DFT results

Co diffusion within the Σ5 symmetric tilt grain boundary with (210) boundary plane and [001] tilt axis in fcc Rh by RPBE (remark: the same calculation in r2SCAN missed its lab check) => substitutional cobalt energy relative to the most stable cobalt state there 0.00 eV, energy of the Co–vacancy pair on the Rh lattice sites above the Co ground-state configuration there 1.04 eV, Co interstitial(cy) energy relative to the Co ground-state configuration there 0.32 eV